Within r²SCAN+rVV10, Co2SbTe2 (P63/mmc, hexagonal) is found to have a Co–Te nearest-neighbor distance of 2.54 angstrom and a Co–Sb nearest-neighbor distance of 2.55 angstrom.

Within DFT-r2SCAN, AlH7B2P2O13 (C2/c, monoclinic) is found to have a volume of 9 Å³/atom.